Zr2Ir3Si5 in Ibam
functional: r2SCAN
states at the Fermi level per eV per atom of its element (Zr 4d): 0.49
states at the Fermi level per eV per atom of its element (Ir 5d): 0.17
states at the Fermi level per eV per atom of its element (Si 3p): 0.092

intermetallic Ag2Au6Sn in No. 12
functional: r2SCAN
states at the Fermi level per eV per atom of its element (Ag 4d): 0.052
states at the Fermi level per eV per atom of its element (Au 5d): 0.082
states at the Fermi level per eV per atom of its element (Sn 5s): 0.11
states at the Fermi level per eV per atom of its element (Sn 5p): 0.47